Computed values

With PET-OMAD-S (machine-learned potential), we obtain for a nanosheet of GeSe (+2% uniaxial strain in its plane, at right angles to a shortest lattice vector) an energy difference ΔE with respect to the unstrained lattice of 0.839 meV/atom and a uniaxial stress (tension positive) of 0.345 N/m.
With r2SCAN, we obtain for tetragonal GeSc2Se2Te2 (I-4m2) (-0.8% biaxial strain in the (001) plane) an energy difference ΔE with respect to the unstrained lattice of 1.796 meV/atom and an avg. in-plane stress (+ = tension) of -1.297 GPa.
Calculations on rhombohedral Mn2STe (R-3m) (+2.4% uniaxial strain along [0001]) with PET-OMat-S (machine-learned potential) yield an energy difference ΔE with respect to the unstrained lattice of 3.497 meV/atom and an applied uniaxial stress (σ > 0 for tension) of 2.389 GPa.
With PET-OMAD-S+D3(BJ) (machine-learned potential), we obtain for a nanosheet of WMoSe3Te (+1.5% uniaxial strain in its plane, at right angles to a shortest lattice vector, other dimensions held) an energy difference ΔE with respect to the unstrained lattice of 2.400 meV/atom and a uniaxial stress (tension positive) of 1.632 N/m.
Calculations on hexagonal Ca2H3PO6 (P-62m) (+1.2% uniaxial strain along [0001]) with r2SCAN yield an energy difference ΔE with respect to the unstrained lattice of 0.489 meV/atom and an applied uniaxial stress (σ > 0 for tension) of 1.244 GPa.
Calculations on hexagonal MnPtGa (P6_3/mmc) (+0.5% uniaxial strain along [1-100]) with PET-OMat-S (machine-learned potential) yield an energy difference ΔE with respect to the unstrained lattice of 0.130 meV/atom and an applied uniaxial stress (σ > 0 for tension) of 0.587 GPa.
With SCAN, we obtain for monoclinic MnBr2 (C2/m) (+4.5% shear strain between [010] and [001]) (remark: doubtful: it includes the strain energy of another functional's geometry) an energy difference ΔE with respect to the unstrained lattice of 1.247 meV/atom.
Calculations on trigonal Co7Pd3 (P3m1) (+0.5% uniaxial strain along [1-100]) with PET-OMat-S (machine-learned potential) yield an energy difference ΔE with respect to the unstrained lattice of 0.216 meV/atom and an applied uniaxial stress (σ > 0 for tension) of 1.127 GPa.